{"formula": "BaO2", "sg": "No. 64", "case": "F-on-O substitution (site 1 of 2), site fraction 1/16", "xc": "mTASK", "calculated largest eigenvalue gap in the neighborhood of the Fermi level [eV]": 4.775, "calculated energy gap between occupied and unoccupied states [eV]": 0.253}
{"formula": "Sc5SbSe4", "sg": "No. 71", "case": "(010) surface plane, 9.7 Å thick film", "xc": "BEEF-vdW", "work function φ [eV]": 3.4}
{"formula": "SiP2O7", "sg": "No. 14", "case": "neutral O monovacancy (site 3 of 4), relative to the pure elements, supercell of 40 atoms", "xc": "PBEsol+D3(BJ)", "remark": "doubtful: it includes the strain energy of another functional's geometry", "ΔEf [eV]": 4.7}
{"formula": "FeTa2O6", "sg": "No. 12", "case": "neutral O monovacancy (next to 1 Ta), simulation box of 36 atoms", "xc": "DFT-r2SCAN", "remark": "doubtful", "cell spin magnetic moment [Bohr magnetons]": 14, "highest spin moment of any atom [Bohr magnetons]": 3.620}
{"formula": "In5GaP2Sb4", "sg": "Cm", "xc": "SCAN", "remark": "doubtful: it includes the strain energy of another functional's geometry", "formation energy [eV atom⁻¹]": -0.2}
{"formula": "La2MnPt3As4", "sg": "No. 115", "case": "neutral As monovacancy (site 3 of 3), simulation box of 30 atoms", "xc": "DFT-PBEsol", "remark": "not the ground state", "electronic density of states near the Fermi level (within about 0.4 eV) [states/eV per atom]": 0.473, "spin polarisation of the electronic states near the Fermi level [%]": -13.31, "cell spin magnetic moment [Bohr magnetons]": 11.74, "highest spin moment of any atom [Bohr magnetons]": 3.694}
{"formula": "perovskite KVF3", "case": "neutral F monovacancy, relative to the pure elements, supercell of 40 atoms", "xc": "DFT-HSE06", "remark": "not the ground state; doubtful: it includes the strain energy of another functional's geometry", "ΔEf [eV]": 6.2}
{"formula": "WP4", "sg": "C2/c", "case": "(001) surface, 10.9 Å film", "xc": "rMS-RPBEl", "work function φ [eV]": 4.9}